Calculated properties

* amorphous Ga₂O₃ (a-Ga₂O₃), 72 Ga atoms, defect-free, quenched sample 8: LAK on r2SCAN geometries (remark: such values missed their lab check; a learned potential made the glass) all-site mean magnitude of C_Q (eQV_zz/h) for ⁷¹Ga 17.1 MHz, ⁷¹Ga QCC C_Q (mean magnitude over the 38 atoms with oxygen coordination number 4) 17.4 MHz, ⁷¹Ga QCC C_Q (mean magnitude over the 28 atoms with oxygen coordination number 5) 17.5 MHz, ⁷¹Ga QCC C_Q (mean magnitude over the 6 atoms with oxygen coordination number 6) 13.3 MHz